Sc3Tl2InTe6 [C2/m]; HSE06; bulk modulus: 35 GPa
cubic Fr₂NaAlF₆ [Fm3̄m, #225]; PBEsol; bulk modulus: 41 GPa